DFT results

derived from G₀W₀@HSE06 predicts that wurtzite MgTe (P6_3mc, #186) has a one-shot GW bandgap correction ΔEg on top of HSE06 of 0.83 eV.
DFT-PBE predicts that scheelite-type CaSeO4 has a density of 3.92 g/cm³, a formation energy with respect to competing phases of 20 meV atom⁻¹ and a cohesive energy of 4.46 eV atom⁻¹. Measurements on CaSeO4 (I41/a) find a density of 3.93 g/cm³ (tetragonal).